DFT results

1. 4H-SiC (P63mc), vacancy of C next to interstitial H, on the quasi-cubic site of C, net spin 0 μB at charge +1 and 1 μB at charge 0: HISS (remark: such values missed their lab check) photon energy of vertical emission on electron capture at charge +1, if radiative 0.91 eV, optical ionization energy (vertical) for electron detrapping from charge 0 1.89 eV, vertical photoluminescence energy for hole capture at charge 0 1.79 eV, optical ionization energy (vertical) for hole detrapping from charge +1 2.77 eV